First-principles data

| Compound | Symmetry | Method | Result |
|---|---|---|---|
| SrCaCuGa | Amm2, #38 | HSE06 | N(E) within ~0.2 eV of E$_{F}$ 0.631 states/eV per atom; mean Fermi velocity ⟨v$_{F}$⟩ 4.965 10⁵ m/s |
| ScMnRuSi$_{2}$ | I$\bar{4}$m2, #119 | HSE06 | V/N 15.4 Å^3/atom |